Relaxed structures from a DFT study of a Si dangling bond (backed by two Si and one Ge) near the interface of HfO2/SiO2 on Si0.75Ge0.25(001) strained to Si

They can include metastable forms and reference structures, such as a clean host or a free molecule. Learned potentials proposed many of the starting structures, and made any amorphous part.

A reaction's end (Ge22H6Hf33NO130Si100, net moment 1 μB), relaxed in r2SCAN:
292
Lattice="10.8885 0 0 0 10.8885 0 1.0626 -0.3853 38.1647" pbc="T T T"
O 2.838 2.768 0.085
O 8.307 8.138 0.133
Si 4.043 3.867 0.228
Si 9.471 9.275 0.206
Si 1.588 1.753 0.335
Si 1.994 7.063 0.3
Si 4.065 9.394 0.284
Si 7.2 6.985 0.409
Si 7.498 1.807 0.493
Si 9.138 3.577 0.49
Ge 2.823 0.061 1.548
Si 0.24 8.144 1.504
Si 8.512 0.057 1.639
Si 5.673 2.78 1.614
Si 3.067 5.512 1.643
Ge 5.584 8.187 1.636
Ge 8.299 5.394 1.74
Ge 0.062 2.761 1.77
Si 4.292 1.38 2.943
Ge 1.554 4.217 3
Si 9.806 6.795 2.966
Si 1.516 9.526 2.976
Ge 7.019 9.62 2.972
Si 6.912 4.096 3.14
Si 4.331 6.811 3.114
Si 9.763 1.298 3.179
Si 5.616 0.048 4.376
Ge 2.929 2.743 4.359
Si 8.343 2.717 4.432
Si 0.2 5.514 4.438
Si 2.908 8.203 4.375
Ge 8.4 8.166 4.351
Si 0.255 -0.04 4.474
Si 5.646 5.478 4.519
Si 1.587 1.374 5.804
Si 6.975 1.373 5.762
Si 4.254 4.111 5.79
Si 9.734 4.101 5.78
Si 7.039 6.836 5.825
Si 1.563 6.857 5.763
Si 9.737 9.525 5.779
Si 4.289 9.551 5.766
Ge 8.356 0.008 7.146
Si 2.974 0.05 7.157
Si 0.209 2.74 7.162
Ge 5.608 2.726 7.151
Ge 2.902 5.484 7.172
Si 8.408 5.478 7.169
Si 5.654 8.197 7.17
Ge 11.066 8.155 7.176
Si 9.741 1.378 8.531
Ge 6.997 4.131 8.543
Ge 1.583 9.575 8.528
Si 4.289 1.376 8.591
Si 1.541 4.106 8.561
Si 4.315 6.821 8.554
Si 9.718 6.801 8.601
Si 7.003 9.54 8.566
Si 5.683 0.032 9.939
Si 11.067 0.014 9.9
Ge 8.353 2.707 9.948
Si 2.947 2.791 9.918
Si 8.354 8.186 9.947
Si 5.631 5.473 9.96
Si 11.09 5.454 9.957
Ge 2.959 8.184 9.956
Si 1.566 1.393 11.166
Si 9.694 4.117 11.288
Si 1.561 6.814 11.328
Si 6.973 6.844 11.307
Si 9.729 9.544 11.31
Si 4.363 9.568 11.298
Si 7.003 1.342 11.393
Si 4.314 4.103 11.374
Ge 2.968 0.096 12.565
Ge 11.048 2.664 12.559
Si 8.374 -0.034 12.741
Si 2.98 5.543 12.701
Ge 8.316 5.474 12.704
Si 11.091 8.188 12.683
Si 5.661 2.709 12.791
Ge 5.662 8.219 12.784
Ge 1.546 4.104 13.876
Si 1.628 9.584 13.912
Si 4.3 1.317 14.138
Si 9.745 1.314 14.059
Si 9.729 6.854 14.071
Si 6.972 4.101 14.178
Si 4.214 6.916 14.204
Ge 7.079 9.558 14.278
Si 2.61 2.523 15.229
Si 10.898 5.218 15.248
Si 0.512 0.184 15.307
Si 8.697 2.961 15.331
Si 3.179 8.704 15.421
Si 5.819 5.761 15.453
Si 8.23 7.846 15.628
O 1.48 1.441 15.707
O 9.806 4.096 15.806
O 7.04 6.766 15.871
Si 4.594 10.588 15.913
H 0.767 5.826 16.361
O 3.027 3.306 16.589
O 8.175 2.19 16.679
O 11.167 10.272 16.729
H 3.522 0.295 16.776
O 5.107 5.409 16.88
O 2.319 8.507 16.851
H 6.811 10.366 16.894
O 8.851 8.085 17.136
N 5.832 10.49 17.085
Si 1.212 9.348 17.707
H 5.676 -0.004 18
Si 2.562 3.383 18.135
O 6.446 3.533 18.054
Si 7.842 2.719 18.172
O 9.999 5.926 18.181
O 1.041 3.989 18.252
Si 5.293 4.646 18.282
Si 9.718 7.509 18.392
O 11.118 8.305 18.459
O 9.199 3.482 18.67
O 2.645 1.909 18.769
O 3.804 4.217 18.799
Si 10.476 4.504 18.825
O 1.947 10.25 18.84
O 7.442 1.502 19.14
O 5.932 5.564 19.457
Si 2.035 0.742 19.689
O 8.918 7.729 19.817
O 11.417 1.25 20.052
O 6.629 10.094 20.162
Si 7.506 0.56 20.442
O 10.699 4.743 20.398
O 9.093 0.248 20.636
O 2.898 0.558 21.04
Si 6.361 5.179 20.974
Si 10.366 1.022 21.231
O 7.804 4.519 21.25
Si 9.151 7.984 21.407
Hf 5.967 8.793 21.475
O 5.255 4.148 21.6
O 6.356 6.652 21.679
O 7.037 1.234 21.822
O 3.222 5.746 21.83
O 10.329 8.941 21.757
Hf 9.688 4.456 22.002
O 10.012 2.409 22.072
O 4.122 8.219 22.053
O 7.816 8.57 22.238
O 2.823 3.129 22.33
O 9.285 6.573 22.257
O 1.522 7.688 22.312
Si 3.859 4.353 22.356
O 11.025 0.269 22.509
Si 2.984 7.173 22.537
O 5.368 10.266 22.744
Hf 3.116 1.021 22.952
O 11.264 4.807 23.316
Hf 0.664 9.22 23.291
Hf 7.547 6.626 23.509
O 2.556 9.942 23.457
Hf 6.548 0.839 23.707
O 4.87 1.944 23.752
O 1.564 1.803 23.904
O 3.81 4.587 24.015
O 6.439 4.993 23.987
Hf 10.408 1.527 24.132
O 8.83 4.852 24.122
O 8.382 1.967 24.177
O 3.314 7.194 24.212
O 5.847 7.6 24.216
Hf 1.817 3.817 24.341
Hf 4.409 9.181 24.294
O 11.434 7.815 24.826
Hf 10.399 6.021 24.903
O 10.607 10.587 24.902
O 8.701 7.441 24.959
O 6.19 10.133 25.061
O 3.686 0.321 25.226
Hf 7.474 3.593 25.18
Hf 5.008 5.907 25.153
O 10.971 3.061 25.427
O 1.35 5.467 25.636
O 6.551 1.658 25.712
Hf 4.51 2.184 25.888
O 2.688 2.999 26.067
O 5.557 3.996 26.098
Hf 2.126 7.303 26.177
O 3.686 8.757 26.196
O 6.673 6.254 26.489
O 3.729 6.009 26.675
O 8.573 9.756 26.691
O 9.761 5.981 26.778
Hf 6.788 -0.261 26.926
O 1.427 0.761 27.016
Hf 8.269 7.572 26.953
O 1.251 9.104 27.035
Hf 10.492 10.405 26.957
O 7.968 3.741 27.072
Hf 2.991 10.458 27.071
O 9.897 1.438 27.198
Hf 0.912 2.7 27.325
O 4.663 0.874 27.519
O 6.466 8.798 27.723
Hf 6.482 4.9 28.059
O 1.916 6.889 28.238
O 9.944 7.931 28.188
O 7.239 1.118 28.356
O 10.362 3.898 28.367
Hf 8.849 2.479 28.543
O 2.214 3.776 28.486
O 4.877 3.652 28.622
Hf 3.35 5.457 28.66
O 7.995 6.157 28.716
Hf 9.927 5.839 28.918
O 5.197 6.372 29.013
O 2.743 9.704 29.032
O 10.592 10.319 29.041
Hf 11.694 8.496 29.144
Hf 5.571 1.865 29.369
O 0.899 1.852 29.513
O 7.273 3.454 29.568
Hf 5.74 8.311 29.555
O 5.383 10.466 29.823
O 3.703 1.49 30.061
O 11.041 6.921 30.28
O 9.251 1.865 30.438
Hf 2.332 2.953 30.366
O 2.879 5.097 30.547
O 7.358 8.19 30.532
Hf 3.58 10.345 30.684
Hf 10.874 0.475 30.75
O 9.512 4.651 30.899
O 4.375 8.452 31.052
O 0.893 9.346 31.052
O 5.826 2.488 31.401
Hf 7.903 3.228 31.559
O 1.922 0.841 31.766
O 1.029 3.671 31.817
Si 10.55 4.487 32.118
Si 7.685 8.389 32.101
O 3.477 3.364 32.235
O 7.048 4.914 32.233
Hf 11.139 7.852 32.306
O 9.855 0.079 32.441
O 2.367 7.195 32.424
O 9.146 7.828 32.368
O 7.436 9.937 32.474
Hf 2.487 5.167 32.624
Si 4.808 2.584 32.677
O 7.779 1.69 32.793
O 11.208 5.796 32.786
O 6.473 7.576 32.916
O 3.186 9.821 32.863
O 4.238 1.101 33.047
Si 8.382 0.231 33.085
O 4.698 5.927 33.102
Hf 4.028 7.935 33.123
Si 2.724 0.46 33.154
O 9.728 3.57 33.216
Si 6.348 5.922 33.249
O 5.419 3.305 34.007
O 11.176 8.708 34.094
O 1.902 0.766 34.472
O 2.413 5.174 34.586
O 8.237 0.047 34.708
O 7.161 5.824 34.662
Si 9.953 3.419 34.878
O 3.39 7.589 34.98
O 11.482 2.871 35.212
O 8.762 2.491 35.418
O 9.614 4.899 35.418
O 9.236 7.456 35.4
O 3.464 2.532 35.484
Si 5.091 2.785 35.535
Si 10.735 8.124 35.525
Si 1.932 1.951 35.59
Si 8.466 6.047 35.617
Si 2.414 6.426 35.606
Si 7.78 1.223 35.718
O 6.167 1.55 35.671
O 11.795 6.957 35.886
O 5.43 3.782 36.784
O 10.8 9.201 36.772
O 1.841 1.264 37.054
O 2.827 5.856 37.075
O 7.856 5.972 37.121
O 8.105 0.76 37.221
H 5.781 9.582 37.243
H 10.7 3.63 37.339
O 4.015 7.91 37.972

A reaction's end (Ge22H6Hf33NO130Si100, net moment 1 μB), relaxed in r2SCAN:
292
Lattice="10.8885 0 0 0 10.8885 0 1.0626 -0.3853 38.1647" pbc="T T T"
O 2.832 2.765 0.083
O 8.302 8.134 0.133
Si 4.038 3.862 0.238
Si 9.467 9.271 0.217
Si 1.584 1.749 0.341
Si 1.989 7.059 0.311
Si 4.059 9.389 0.297
Si 7.196 6.981 0.416
Si 7.492 1.803 0.504
Si 9.132 3.572 0.502
Si 0.233 8.138 1.517
Ge 2.815 0.057 1.558
Si 5.665 2.773 1.624
Ge 5.578 8.18 1.645
Si 8.503 0.051 1.651
Ge 8.292 5.391 1.75
Si 3.059 5.505 1.654
Ge 0.057 2.754 1.779
Si 4.282 1.376 2.955
Ge 1.546 4.211 3.014
Si 9.797 6.79 2.98
Si 1.508 9.523 2.987
Ge 7.009 9.613 2.986
Si 4.325 6.806 3.126
Si 9.755 1.294 3.19
Si 6.904 4.091 3.15
Si 5.601 0.042 4.388
Ge 2.92 2.736 4.376
Si 8.333 2.713 4.444
Si 2.901 8.2 4.386
Ge 8.391 8.16 4.367
Si 0.245 -0.045 4.487
Si 0.191 5.508 4.453
Si 5.638 5.472 4.531
Si 1.576 1.367 5.822
Si 6.961 1.367 5.771
Si 4.246 4.105 5.805
Si 9.722 4.096 5.797
Si 7.029 6.83 5.842
Si 1.556 6.855 5.774
Si 4.274 9.55 5.786
Si 9.729 9.52 5.795
Si 2.954 0.042 7.186
Ge 8.341 0.003 7.154
Ge 5.598 2.716 7.165
Si 11.084 2.732 7.177
Ge 2.894 5.483 7.182
Si 8.397 5.473 7.19
Ge 11.059 8.148 7.19
Si 5.644 8.196 7.185
Si 9.721 1.369 8.542
Si 4.278 1.371 8.61
Si 1.529 4.106 8.568
Ge 6.982 4.122 8.559
Si 4.303 6.824 8.566
Si 9.711 6.8 8.618
Si 6.995 9.536 8.583
Ge 1.56 9.567 8.565
Si 11.02 0.003 9.925
Si 2.93 2.795 9.922
Si 5.674 0.024 9.955
Ge 8.344 2.7 9.965
Si 11.082 5.449 9.969
Si 5.619 5.473 9.962
Ge 2.953 8.177 9.982
Si 8.351 8.184 9.96
Si 1.525 1.4 11.15
Si 9.689 4.11 11.302
Si 6.982 6.824 11.305
Si 4.365 9.559 11.324
Si 6.988 1.339 11.414
Si 4.292 4.12 11.375
Si 1.547 6.805 11.352
Si 9.687 9.543 11.371
Ge 2.93 0.098 12.517
Ge 11.033 2.655 12.564
Si 2.96 5.534 12.73
Ge 8.325 5.467 12.697
Si 11.08 8.178 12.707
Si 8.337 -0.024 12.809
Si 5.646 2.741 12.763
Ge 5.667 8.187 12.773
Ge 1.531 4.076 13.905
Si 1.627 9.598 13.902
Si 9.751 1.318 14.096
Si 4.247 1.36 14.058
Si 9.729 6.828 14.093
Si 6.967 4.108 14.167
Si 4.221 6.917 14.209
Ge 7.062 9.504 14.357
Si 2.611 2.509 15.232
Si 4.991 10.356 15.206
Si 0.528 0.178 15.318
Si 8.679 2.971 15.324
Si 10.882 5.194 15.251
Si 3.232 8.751 15.365
Si 5.824 5.756 15.453
Si 8.254 7.806 15.633
O 1.556 1.375 15.774
O 9.786 4.085 15.851
O 7.039 6.753 15.916
H 0.766 5.804 16.355
O 3.082 3.273 16.597
O 8.087 2.204 16.671
O 11.168 10.249 16.735
H 6.188 0.846 16.896
O 5.118 5.377 16.883
O 2.45 8.625 16.851
N 5.426 0.168 16.982
O 8.883 8.06 17.144
H 4.635 0.654 17.411
H 5.746 10.351 17.648
Si 1.254 9.352 17.692
Si 2.588 3.364 18.131
O 6.437 3.52 18.141
Si 7.847 2.721 18.188
O 10.028 5.896 18.191
O 1.059 3.938 18.25
Si 5.292 4.657 18.302
Si 9.773 7.487 18.378
O 11.198 8.252 18.415
O 9.22 3.447 18.672
O 2.71 1.874 18.75
O 3.804 4.217 18.816
Si 10.5 4.473 18.823
O 1.965 10.255 18.845
O 7.447 1.451 19.097
O 5.924 5.596 19.464
Si 2.057 0.743 19.696
O 8.983 7.728 19.808
O 0.559 1.274 20.053
O 6.64 10.057 20.117
Si 7.527 0.524 20.414
O 10.725 4.709 20.396
O 9.122 0.242 20.601
O 2.922 0.557 21.043
Si 6.378 5.187 20.97
Si 10.382 1.023 21.221
O 7.822 4.522 21.227
Si 9.185 7.981 21.399
Hf 5.987 8.786 21.484
O 5.277 4.151 21.599
O 6.381 6.655 21.684
O 7.059 1.192 21.797
O 3.238 5.743 21.828
O 10.356 8.942 21.759
Hf 9.704 4.453 21.998
O 4.138 8.213 22.027
O 10.015 2.404 22.063
O 7.847 8.573 22.223
O 2.847 3.126 22.329
O 9.308 6.57 22.251
O 1.54 7.686 22.315
Si 3.879 4.353 22.355
O 11.039 0.27 22.499
Si 3.003 7.173 22.531
O 5.384 10.263 22.74
Hf 3.138 1.022 22.957
O 11.28 4.8 23.312
Hf 0.685 9.221 23.293
Hf 7.572 6.629 23.509
O 2.579 9.94 23.453
Hf 6.571 0.838 23.7
O 4.896 1.943 23.746
O 1.58 1.802 23.898
O 3.83 4.588 24.013
O 6.46 4.999 23.982
Hf 10.425 1.528 24.125
O 8.848 4.853 24.119
O 8.396 1.969 24.163
O 3.339 7.199 24.206
O 5.868 7.609 24.206
Hf 1.836 3.817 24.34
Hf 4.427 9.186 24.299
O 11.454 7.815 24.826
Hf 10.419 6.02 24.902
O 10.625 10.59 24.898
O 8.724 7.445 24.957
Hf 5.028 5.911 25.148
O 6.21 10.14 25.056
O 3.705 0.324 25.22
Hf 7.49 3.595 25.178
O 10.989 3.059 25.423
O 1.371 5.467 25.631
O 6.572 1.66 25.708
Hf 4.532 2.185 25.888
O 2.707 2.997 26.062
O 5.575 3.998 26.09
Hf 2.146 7.304 26.178
O 3.706 8.76 26.197
O 6.691 6.258 26.483
O 3.749 6.011 26.671
O 8.592 9.758 26.688
O 9.782 5.983 26.776
Hf 6.807 -0.258 26.926
O 1.445 0.762 27.011
Hf 8.288 7.574 26.954
O 1.27 9.106 27.034
Hf 10.511 10.408 26.957
O 7.985 3.744 27.068
Hf 3.007 10.46 27.075
O 9.913 1.44 27.197
Hf 0.928 2.701 27.326
O 4.682 0.874 27.514
O 6.483 8.802 27.721
Hf 6.5 4.903 28.057
O 1.936 6.891 28.235
O 9.961 7.933 28.187
O 7.255 1.121 28.354
O 10.379 3.901 28.365
Hf 8.866 2.482 28.545
O 2.232 3.776 28.482
O 4.896 3.654 28.613
Hf 3.369 5.457 28.66
O 8.012 6.161 28.711
Hf 9.944 5.84 28.921
O 5.214 6.374 29.01
O 2.759 9.711 29.034
O 10.609 10.321 29.037
Hf 0.822 8.498 29.146
Hf 5.588 1.869 29.372
O 0.912 1.854 29.507
O 7.289 3.458 29.566
Hf 5.753 8.315 29.556
O 5.401 10.473 29.823
O 3.717 1.496 30.055
O 11.06 6.922 30.277
O 9.267 1.868 30.436
Hf 2.343 2.956 30.367
O 2.893 5.097 30.543
O 7.37 8.19 30.531
Hf 3.599 10.351 30.687
Hf 10.888 0.476 30.752
O 9.526 4.656 30.896
O 4.39 8.458 31.051
O 0.901 9.348 31.052
O 5.837 2.495 31.401
Hf 7.916 3.232 31.563
O 1.933 0.845 31.761
O 1.04 3.675 31.815
Si 10.561 4.491 32.119
Si 7.697 8.389 32.102
O 3.487 3.366 32.234
O 7.058 4.917 32.232
Hf 11.151 7.857 32.314
O 9.867 0.081 32.439
O 2.379 7.199 32.423
O 9.158 7.826 32.364
O 7.45 9.937 32.472
Hf 2.5 5.17 32.627
Si 4.819 2.588 32.678
O 7.79 1.69 32.786
O 11.22 5.8 32.786
O 6.484 7.577 32.916
O 3.194 9.824 32.859
O 4.248 1.1 33.037
Si 8.393 0.232 33.086
O 4.707 5.93 33.1
Hf 4.038 7.938 33.129
Si 2.733 0.463 33.153
O 9.735 3.574 33.213
Si 6.358 5.924 33.251
O 5.426 3.306 34.01
O 11.178 8.712 34.099
O 1.908 0.769 34.468
O 2.424 5.177 34.585
O 8.245 0.05 34.708
O 7.168 5.824 34.663
Si 9.959 3.421 34.88
O 3.398 7.589 34.98
O 11.488 2.872 35.209
O 8.766 2.492 35.412
O 9.62 4.901 35.416
O 9.24 7.456 35.399
O 3.469 2.53 35.48
Si 5.097 2.784 35.541
Si 10.738 8.125 35.532
Si 1.937 1.951 35.592
Si 8.471 6.047 35.623
Si 2.421 6.427 35.611
Si 7.786 1.224 35.721
O 6.174 1.548 35.667
O 11.801 6.957 35.88
O 5.432 3.778 36.791
O 10.802 9.197 36.781
O 1.841 1.262 37.053
O 2.828 5.856 37.079
O 7.859 5.97 37.123
O 8.111 0.762 37.223
H 10.687 3.619 37.344
H 5.774 9.578 37.255
O 4.008 7.906 37.98

A reaction's end (Ge22H6Hf33NO130Si100, net moment 1 μB), relaxed in r2SCAN:
292
Lattice="10.8885 0 0 0 10.8885 0 1.0626 -0.3853 38.1647" pbc="T T T"
O 2.843 2.769 0.086
O 8.312 8.139 0.135
Si 4.047 3.868 0.232
Si 9.475 9.276 0.211
Si 1.594 1.754 0.337
Si 1.999 7.064 0.304
Si 4.072 9.394 0.29
Si 7.205 6.985 0.412
Si 7.502 1.808 0.497
Si 9.144 3.577 0.495
Si 0.245 8.144 1.508
Ge 2.829 0.062 1.551
Si 8.515 0.057 1.644
Si 5.677 2.78 1.616
Si 3.071 5.511 1.647
Ge 5.59 8.186 1.64
Ge 8.305 5.395 1.743
Ge 0.068 2.76 1.774
Si 4.297 1.382 2.948
Ge 1.559 4.216 3.006
Si 9.811 6.795 2.972
Si 1.522 9.526 2.978
Ge 7.022 9.619 2.979
Si 6.917 4.095 3.142
Si 4.337 6.81 3.118
Si 9.768 1.298 3.183
Si 5.616 0.047 4.382
Ge 2.934 2.743 4.367
Si 8.347 2.717 4.434
Si 0.205 5.512 4.444
Si 2.913 8.203 4.377
Ge 8.405 8.166 4.358
Si 0.261 -0.041 4.477
Si 5.653 5.476 4.521
Si 1.591 1.371 5.811
Si 6.981 1.371 5.764
Si 4.262 4.112 5.796
Si 9.735 4.099 5.785
Si 7.044 6.834 5.83
Si 1.571 6.857 5.766
Si 9.746 9.525 5.784
Si 4.287 9.552 5.773
Ge 8.366 0.01 7.148
Si 2.968 0.043 7.172
Si 0.21 2.736 7.164
Ge 5.613 2.718 7.152
Ge 2.912 5.49 7.176
Si 8.412 5.476 7.177
Si 5.659 8.2 7.169
Ge 11.073 8.152 7.181
Si 9.749 1.376 8.543
Ge 7 4.122 8.543
Si 4.295 1.367 8.593
Si 1.545 4.105 8.551
Si 4.323 6.834 8.561
Si 9.726 6.801 8.607
Si 7.013 9.538 8.563
Ge 1.573 9.572 8.555
Si 5.7 0.027 9.938
Si 11.048 0.003 9.934
Si 2.943 2.785 9.9
Si 5.637 5.471 9.948
Si 8.36 8.187 9.947
Ge 8.36 2.706 9.956
Si 11.101 5.45 9.953
Ge 2.965 8.193 9.981
Si 1.582 1.386 11.17
Si 4.303 4.106 11.339
Si 9.709 4.116 11.289
Si 1.562 6.81 11.337
Si 6.995 6.824 11.295
Si 4.398 9.572 11.319
Si 7.003 1.342 11.399
Si 9.689 9.546 11.363
Ge 11.044 2.643 12.549
Ge 3.018 0.124 12.569
Si 5.657 2.74 12.734
Si 2.967 5.507 12.695
Ge 8.359 5.489 12.702
Si 11.093 8.187 12.687
Si 8.324 -0.03 12.816
Ge 5.678 8.162 12.762
Ge 1.556 4.047 13.879
Si 1.652 9.597 13.875
Si 9.763 1.311 14.085
Si 6.997 4.104 14.128
Si 9.761 6.853 14.103
Si 4.224 6.861 14.187
Si 4.571 1.502 14.445
Ge 7.021 9.498 14.359
Si 10.93 5.198 15.244
Si 0.557 0.176 15.305
Si 2.648 2.522 15.265
Si 8.703 2.974 15.326
Si 3.203 8.688 15.347
H 5.533 2.033 15.519
Si 5.845 5.725 15.45
Si 5.025 10.252 15.492
Si 8.244 7.818 15.64
O 1.593 1.362 15.745
O 9.814 4.099 15.812
O 7.065 6.721 15.898
H 0.809 5.789 16.361
O 2.957 3.387 16.606
O 8.155 2.223 16.676
O 11.183 10.245 16.711
O 2.432 8.596 16.833
O 5.128 5.358 16.872
O 8.874 8.084 17.142
N 5.285 10.412 17.178
H 6.057 0.036 17.579
Si 1.256 9.35 17.685
H 4.502 10.374 17.814
O 6.446 3.519 18.137
Si 7.847 2.714 18.185
Si 2.552 3.407 18.16
O 10.001 5.921 18.179
O 1.031 3.989 18.309
Si 5.295 4.644 18.301
Si 9.755 7.51 18.384
O 11.184 8.272 18.418
O 9.2 3.472 18.696
O 2.657 1.914 18.755
O 3.804 4.229 18.822
Si 10.465 4.51 18.85
O 1.989 10.265 18.812
O 7.466 1.442 19.094
O 5.926 5.589 19.461
Si 2.046 0.752 19.68
O 8.973 7.745 19.816
O 11.42 1.235 20.037
O 6.639 10.071 20.157
Si 7.512 0.54 20.427
O 10.682 4.776 20.418
O 9.1 0.24 20.647
O 2.905 0.566 21.032
Si 6.363 5.188 20.973
Si 10.376 1.019 21.228
O 7.802 4.523 21.25
Si 9.17 7.989 21.411
Hf 5.975 8.788 21.481
O 5.258 4.155 21.599
O 6.362 6.656 21.686
O 7.033 1.234 21.796
O 3.224 5.752 21.833
O 10.338 8.951 21.776
Hf 9.68 4.455 22.017
O 10.024 2.41 22.061
O 4.125 8.223 22.05
O 7.829 8.571 22.236
O 2.826 3.135 22.327
O 9.293 6.577 22.262
O 1.526 7.693 22.322
Si 3.862 4.359 22.355
O 11.048 0.278 22.506
Si 2.99 7.179 22.541
O 5.374 10.27 22.741
Hf 3.122 1.028 22.946
O 11.267 4.807 23.323
Hf 0.675 9.229 23.301
Hf 7.556 6.634 23.513
O 2.569 9.95 23.456
Hf 6.556 0.849 23.691
O 4.875 1.947 23.744
O 1.575 1.809 23.908
O 3.817 4.591 24.015
O 6.446 5 23.988
Hf 10.419 1.534 24.127
O 8.835 4.86 24.127
O 8.39 1.978 24.162
O 3.324 7.2 24.215
O 5.854 7.61 24.216
Hf 1.824 3.824 24.345
Hf 4.418 9.191 24.297
O 11.443 7.823 24.835
Hf 10.408 6.029 24.905
O 10.616 10.597 24.902
O 8.71 7.449 24.962
O 6.202 10.145 25.053
O 3.697 0.326 25.228
Hf 7.479 3.599 25.181
Hf 5.015 5.913 25.153
O 10.979 3.063 25.429
O 1.358 5.473 25.639
O 6.559 1.667 25.702
Hf 4.518 2.189 25.883
O 2.696 3.005 26.07
O 5.564 4.002 26.099
Hf 2.137 7.309 26.182
O 3.696 8.764 26.199
O 6.68 6.262 26.49
O 3.738 6.014 26.677
O 8.584 9.762 26.69
O 9.769 5.987 26.78
Hf 6.8 -0.252 26.919
O 1.437 0.767 27.017
Hf 8.278 7.579 26.955
O 1.262 9.112 27.038
Hf 10.503 10.412 26.959
O 7.975 3.748 27.072
Hf 3.001 10.465 27.075
O 9.905 1.443 27.201
Hf 0.92 2.706 27.328
O 4.673 0.885 27.518
O 6.474 8.81 27.721
Hf 6.49 4.908 28.06
O 1.926 6.896 28.241
O 9.953 7.937 28.19
O 7.246 1.127 28.351
O 10.37 3.905 28.368
Hf 8.857 2.487 28.544
O 2.221 3.783 28.488
O 4.885 3.664 28.626
Hf 3.361 5.463 28.663
O 8.003 6.164 28.717
Hf 9.935 5.845 28.92
O 5.206 6.382 29.014
O 2.752 9.712 29.036
O 10.601 10.326 29.041
Hf 0.814 8.503 29.147
Hf 5.579 1.873 29.369
O 0.906 1.859 29.514
O 7.28 3.461 29.569
Hf 5.748 8.321 29.555
O 5.393 10.477 29.825
O 3.711 1.498 30.06
O 11.05 6.927 30.281
O 9.258 1.87 30.438
Hf 2.339 2.96 30.367
O 2.887 5.103 30.549
O 7.365 8.197 30.532
Hf 3.59 10.354 30.687
Hf 10.881 0.481 30.752
O 9.519 4.657 30.901
O 4.386 8.461 31.054
O 0.898 9.352 31.054
O 5.833 2.495 31.402
Hf 7.91 3.233 31.561
O 1.929 0.847 31.766
O 1.036 3.677 31.819
Si 10.557 4.493 32.12
Si 7.692 8.395 32.102
O 3.484 3.369 32.237
O 7.055 4.92 32.234
Hf 11.145 7.858 32.309
O 9.862 0.085 32.442
O 2.374 7.202 32.425
O 9.153 7.833 32.368
O 7.443 9.943 32.474
Hf 2.494 5.173 32.626
Si 4.815 2.59 32.678
O 7.786 1.696 32.794
O 11.215 5.802 32.788
O 6.48 7.581 32.916
O 3.192 9.827 32.864
O 4.245 1.105 33.045
Si 8.389 0.236 33.086
O 4.705 5.933 33.104
Hf 4.035 7.94 33.125
Si 2.73 0.465 33.155
O 9.735 3.575 33.218
Si 6.355 5.928 33.251
O 5.426 3.309 34.009
O 11.181 8.713 34.098
O 1.908 0.772 34.473
O 2.421 5.179 34.587
O 8.244 0.052 34.709
O 7.168 5.83 34.663
Si 9.959 3.424 34.88
O 3.397 7.594 34.981
O 11.488 2.875 35.214
O 8.768 2.495 35.419
O 9.62 4.904 35.42
O 9.242 7.46 35.402
O 3.47 2.536 35.486
Si 5.098 2.789 35.538
Si 10.741 8.128 35.529
Si 1.938 1.955 35.592
Si 8.472 6.051 35.62
Si 2.421 6.432 35.609
Si 7.787 1.227 35.72
O 6.174 1.554 35.672
O 11.802 6.962 35.888
O 5.435 3.785 36.787
O 10.805 9.204 36.776
O 1.847 1.267 37.055
O 2.834 5.86 37.077
O 7.862 5.975 37.123
O 8.113 0.763 37.223
H 5.788 9.581 37.248
H 10.705 3.629 37.342
O 4.02 7.911 37.977
